Simulation summary

## ScIn₂GaN₄ (P3m1), -2.4% biaxial strain in the (0001) plane
WC results
mean electron mass: 0.15 electron masses

## HfNiSi (F-43m)
r2SCAN results
mean electron mass: 0.64 electron masses

## SnGe₂SiO₈ (Cmm2), -1% biaxial strain in the (001) plane
PBE results
mean electron mass: 0.23 electron masses

## InCu₇O₄ (C2/m)
r2SCAN results
mean electron mass: 0.24 electron masses

## Cs2HgF4 (I4/mmm), at 2 GPa
GLLB-SC results
mean electron mass: 0.67 electron masses

## Mg₂InGa₃O₈ (R3̄m), +1.6% biaxial strain in the (0001) plane, other dimensions held
PBEsol results
mean electron mass: 0.26 electron masses

## InGa₃P₄ (Cm), +2.4% biaxial strain in the (100) plane
PBE results
mean electron mass: 0.07 electron masses

## Mg₂Cd₂S₃Se (P3m1)
PBEsol results
mean electron mass: 0.17 electron masses

## Mg2GeHfO6 (Cc)
PBE results
mean electron mass: 0.41 electron masses

## Mg₂SnGeO₆ (R3), -1% biaxial strain in the (11-20) plane
PBE results
mean electron mass: 0.32 electron masses

## TiGe₃O₈ (Immm), on the lattice of SiGe3O8
PBEsol results
remark: doubtful
mean electron mass: 1.32 electron masses

## CdZnHf4O10 (Amm2)
LAK results
mean electron mass: 0.49 electron masses

## Sc₂GaAlO₆ (P6̄m2), -3% biaxial strain in the (0001) plane, other dimensions held
PBEsol results
mean electron mass: 0.64 electron masses

## wurtzite SiGe (P63mc), -0.75% uniaxial strain along [1-100]
PBEsol results
remark: doubtful: the gap is so narrow that the bands may be inverted
mean electron mass: 0.27 electron masses

## TaVO5 (P21/m)
r2SCAN results
mean electron mass: 3.15 electron masses

## 2H-WSe₂, +1% uniaxial strain along [1-100]
PBE+D3(BJ) results
remark: doubtful
mean electron mass: 0.46 electron masses